Simulation summary

When SrPd4B (space group Pnma, no. 62) (r2SCAN structure, axes b < a < c) is calculated with r2SCAN, the ballistic conductance per unit area across the (111) plane is 0.330 ×10¹⁵ S/m². We ran B2GP-PLYP-D3(BJ)//ωB97X-D3(BJ) on the gas-phase dissociation Mo(NtBu)2Br → Mo(NtBu)2 + Br (remark: not checked against measurements; spin-contaminated; a ground state's spin is unsure) and found that its bond strength (BDE, 0 K) is 4.27 eV. We ran HSE06 on r2SCAN geometries on F-43m 3C-SiC with As impurities filling 6.25% of the C sites (N_As = 3.0×10²¹ cm⁻³) (periodic array of neutral dopants, at the undoped r2SCAN lattice, no spin-orbit coupling) (remark: not checked against measurements) and found that its Fermi level position above the conduction band edge of the undoped host in the rigid-band approximation (RBA) at the same electron count is 0.983 eV and its N(E_F) of the undoped host with rigid bands filled to the same electron concentration is 5.4e+21 per eV per cm³. When an In atom (bonded to 5 O at 2.02 to 2.27 Å) in amorphous In2O3 (defect-free, quenched sample 2) is calculated with HSE06 on r2SCAN geometries (remark: such values missed their lab check, which had only other elements; a learned potential made the glass), the C_Q (e²qQ/h) of ¹¹⁵In is 168 MHz. When the gas-phase dissociative electron attachment e⁻ + AsH2(NEt2) → AsH(NEt2) + H⁻ is calculated with ωB97M-V//ωB97X-D3(BJ) (remark: not checked against measurements), the 0 K thermochemical threshold energy is 2.03 eV. We ran transition-state theory on optB88-vdW//r2SCAN+rVV10 (no better than guessing on published processes) on the initial uptake of RuO4 after the inhibitor bis(dimethylamino)dimethylsilane (100 Pa; a layer with a one-molecule gap in each cell wherever it stays, which leaves SiOCH with none) on bare Ru(0001) versus methylated amorphous SiO2 (SiOCH model) with 2.8 Si-CH3 per nm² and 1.4 OH per nm² (precursor at 10 Pa) (remark: r2SCAN+rVV10 missed its lab check on sticking probabilities; first steps on ideal surfaces, not a film's selectivity; one patch of a glass that a learned potential made; the slab may have a lower form; this approach missed its lab check on selectivity; uptake on Ru(0001) may be too high; uptake on SiOCH may be too low) and found that its log10 of the relative uptake rate on Ru(0001) versus SiOCH at 150 °C is 12.0, its log10 of the relative uptake rate on Ru(0001) versus SiOCH at 250 °C is 10.5 and its log10 of the relative uptake rate on Ru(0001) versus SiOCH at 350 °C is 9.5. When Mg on Si's site in α-quartz SiO2 (space group P3221) (charge -1, spin 1/2, about C1 symmetry) is calculated with PBEsol on HSE06 geometries (remark: HSE06, which gave the structure, may spread the hole too far), the summed spin population Σρ(Mg) is -0.01 electrons, the summed spin population Σρ(O) is 1.00 electrons and the summed spin population Σρ(Si) is 0.00 electrons. When the transition state of the gas-phase oxidative addition Ir(acac)(CO)2 + HI → IrH(acac)I(CO)2 (singlet path; acac: acetylacetonate) is calculated with ωB97X-D3(BJ), the modulus of the imaginary frequency ω‡ is 239 cm^-1 and the q_Hirshfeld (first reactant fragment) is 0.20 e. We ran r2SCAN on one additional O atom incorporated in an amorphous TiSi matrix (mean over cells, at the highest saddle of the easiest endless path) (remark: a learned potential made the glass) and found that its distance from O to the nearest host atom is 1.70 Å and its coordination number of O is 4. We ran LAK + Boltzmann transport with a constant mean free path on covellite CuS (space group P63/mmc) (r2SCAN structure) (remark: not checked against measurements) and found that its Δρ_⊥/ρ_0 (orbital, averaged over three axes, Bλ = 100 T·nm) is 0.87 %, its Δρ_⊥/ρ_0 (orbital, averaged over three axes, Bλ = 1000 T·nm) is 29 %, its ordinary (orbital) longitudinal magnetoresistance averaged over three axes at a field–mean-free-path product of 100 T nm is 0.56 % and its ordinary (orbital) longitudinal magnetoresistance averaged over three axes at a field–mean-free-path product of 1000 T nm is 6.1 %. We ran DD-PBE0 on HSE06 geometries on a nearest-neighbor In_Si–V_Si pair in diamond cubic silicon (charge 0, spin 1/2, about C2h symmetry, nucleus: Si with 3 Si at 2.35 to 2.38 Å and 1 In at 2.86 Å, with the most spin, mean of 2 alike) (remark: sensitive to the k-mesh; the isotropic part lacks core polarization) and found that its Fermi-contact hyperfine coupling a for silicon-29 is -164 MHz and its anisotropic part b of the silicon-29 hyperfine interaction (where A∥ = a + 2b) is -20.3 MHz. When the second transition state in the aqueous cleavage of the Si-H bond of Si(SiH3)(PH2)(OH)-H (a cluster model of silicon with phosphorus) by HF2⁻ (3 further explicit waters, etchant at 1 mol/L, associative path; at this point: Si-H breaks and H transfer) is calculated with B3LYP-D4/C-PCM, the Si–H distance to the leaving group is 1.846 Å and the modulus of the imaginary frequency ω_i is 214 cm^-1. We ran r2SCAN on an O atom (bonded to 2 Ga and 1 Zn; 3.84 Å from the defect) at an O vacancy (charge 0; the missing O was bonded to 3 Ga; nearest metals Ga at 1.4 Å, Ga at 1.6 Å, Ga at 2.3 Å, Ga at 3.4 Å and Zn at 3.4 Å) in amorphous Ga-Zn oxide (Ga:Zn = 2:1) (remark: such values missed their lab check; a learned potential made the glass; the sign means little, as η is near 1) and found that its electric quadrupole coupling constant C_Q of the O-17 nucleus is -4.47 MHz and its EFG asymmetry parameter η is 0.95. We ran r2SCAN on F_i in a-InGaZnO4 (quench rate 270 K/ps) (charge -1, as a fluoride ion, with F bonded to In at 2.12 Å, In at 2.21 Å) (remark: a learned potential made the glass) and found that its largest harmonic vibrational wavenumber with only the defect atoms free to move is 410 cm^-1 and its net Bader charge of that fluorine atom is -0.80 e. We ran r2SCAN on the Si adatom on the B20-type RhSi(110) surface terminated by Si atoms (ideal cut, lowest-energy termination) (remark: not checked against measurements) and found that its attempt frequency ν_0 (Vineyard) along [001] is 26 THz and its TS imaginary frequency, magnitude, [001] direction is 3.2 THz. When an O atom (bonded to 1 Ga and 3 Zn at 1.87 to 2.25 Å) in amorphous In-Ga-Zn-O (In:Ga:Zn = 1:3:6) (defect-free, quenched sample 3) is calculated with r2SCAN (remark: such values missed their lab check; a learned potential made the glass), the electric quadrupole coupling constant C_Q of the O-17 nucleus is -4.39 MHz and the EFG asymmetry parameter η is 0.67.